crystal & symmetry & functional & remark & result & experiment \\
\hline
SrCu2GeS4 & P3221 & TASK & - & calculated energy gap 1.8 eV & SrCu2GeS4 (trigonal): band gap = 2.8 eV \\
VZrO₄ & P2/c & r²SCAN & without LO-TO splitting & highest optical phonon frequency at Γ 781 cm-1 & - \\
SnAsSe3 & R3m & G0W0@r²SCAN & - & G0W0 electron lifetime at 2 eV 7.6 fs; electron IMFP at 2 eV (G0W0) 3.0 nm; electron IMFP at 5 eV (G0W0) 0.9 nm; G0W0 hole lifetime at 2 eV 5.7 fs; inelastic mean free path (IMFP) of 2 eV holes from G₀W₀ 2.5 nm & - \\
Ho2Tm2Ir3 & R-3m & r²SCAN, with independent particles & - & k (film, λ = 193 nm) 2.39; index of refraction of the film at 193 nm 1.77; thickness for OD 3 at 193 nm 45 nm & - \\